Calculated properties

the reaction Mo(CH2CHCH2)Cp(CO)2* → Mo(cyclo[CCHCHCHCH])(CH2CHCH2)(CO)2* + H* on Mo(110) | harmonic transition-state theory on r²SCAN+rVV10//rev-vdW-DF2 (remark: the same calculation in rev-vdW-DF2 missed its lab check on barriers; it probably has a faster way to split) | log10 of the rate constant of the forward reaction in s⁻¹ at 200 °C: 2.7 | log10 of the rate constant of the forward reaction in s⁻¹ at 300 °C: 4.4 | log10 of the rate constant of the forward reaction in s⁻¹ at 400 °C: 5.7 | common logarithm of the rate constant of the back reaction in s⁻¹ per site, at 300 °C and unit coverages: -3.9 | log10 of the reaction probability per gas-surface collision at 300 °C: 0.0
the gas-phase dissociative ionization e⁻ + TaH2F3 → TaHF3⁺ + H + 2 e⁻ | CCSD(T)//ωB97X-D3(BJ) (remark: not checked against measurements) | 0 K thermochemical threshold energy: 10.47 eV
wurtzite AlN [P6_3mc, hexagonal], O_N center, charge 0, spin 1/2, about Cs symmetry, nucleus: Al with 3 N at 1.88 to 1.94 Å and 1 O at 2.03 Å, with the most spin, mean of 2 alike | DD-PBE0 on HSE06 geometries (remark: this charge is never the stable one) | quadrupole coupling constant CQ(²⁷Al): 9.48 MHz | spin density integrated over the atom's Voronoi cell: 0.199 electrons
zincblende GeSi, Ag_Ge center | r²SCAN with HSE06 band edges | ZPL for capture of a valence-band hole (initial charge state -1): 0.59 eV